Within DFT (PBEsol), La-substituted wurtzite Al0.67Sc0.33N (8.33% cation-site substitution) ((0001) film at +2% biaxial strain, one quasi-random Al28Sc16La4N48 cell, single domain) (remark: not checked against measurements) is found to have a C11 of 230 GPa, a C12 of 127 GPa, a C13 of 122 GPa, a C33 of 159 GPa and a C44 of 88 GPa.